DFT results

LDA predicts that ScAlAs2 (P3m1) has a formation energy of -0.6 eV/atom.